DFT results

the reaction Ni(tmeda)Cl2* → Ni(CH3N(CH2)CH2CH2N(CH3)CH3)Cl2* + H* on Al/Ni-terminated NiAl(110) precovered with 3.0 CH3CH(CH2)CH3 per nm² (1.64 nm² cell, tmeda: tetramethylethylenediamine) was studied in harmonic transition-state theory on RPBE//rev-vdW-DF2 (remark: the barrier may be far too high, as the path may not begin at the reactant's lowest pose; the barrier may be too low, as DFT didn't follow the whole path; may be too fast, as any rise to the separated fragments isn't counted; may be bound too weakly, as this method favours another spin), where its log10 of the reaction probability per collision from the gas (300 °C, if the layer doesn't block it) equals -38.5.

Within HSE06, a silicon–aluminum defect pair (Si_Hf–Al_Hf) in polar orthorhombic HfO₂ [No. 29] (charge 0, spin 1/2, about C1 symmetry, nucleus: O with 1 Si at 1.67 Å and 2 Hf at 2.22 to 2.33 Å, 2.67 Å from the atom with the most spin) (remark: a lower, rearranged state exists; the electron may be partly the host's own; the sign means little, as η is near 1) is found to have a quadrupole coupling eQVzz/h of ¹⁷O of 4.48 MHz and a field-gradient asymmetry η of 0.92.

Within ωB97M-V/SMD//B3LYP-D4, the first transition state for Al–N bond cleavage in Al(OH)F(H₂O)-NHAl(OH)₂(H₂O) (AlN cluster model) by HCl in water (3 further explicit waters, etchant at 1 mol/L, its parts already together, a path on which the metal first binds the new group; at this point: Al-Cl forms) is found to have a Al-N Wiberg bond order (bond to the leaving group) of 0.46, an intrinsic atomic orbital charge on the central Al of 1.50 e, an intrinsic atomic orbital charge on the leaving N of -1.06 e and a Al-Cl Wiberg bond order (forming bond) of 0.20.

Within rev-vdW-DF2, the reaction Mo(CH2CHCH2)Cp(CO)2* → Mo(cyclo[CCHCHCHCH])(CH2CHCH2)(CO)2* + H* on Mo(321) precovered with 1.8 CH2CHCH2 per nm² (1.67 nm² cell) (remark: the layer rearranges into a higher form than its reference, and a lower one may exist; the search may have missed a lower arrangement of the layer) is found to have a C-H distance in the transition state (breaking bond) of 1.51 Å, a magnitude of the transition state's imaginary frequency (rigid slab) of 1191 cm-1, a net Bader charge on the adsorbate in the transition state of -3.52 e and a zero-point correction to the forward barrier of -0.18 eV.